DFT results

compound, symmetry, theory, magnetization M [μB per atom]
tetragonal KLiAgAsS4, I-4, r²SCAN+rVV10, 0.00
Sc3Bi2I2, R-3m, r²SCAN+D4, 0.00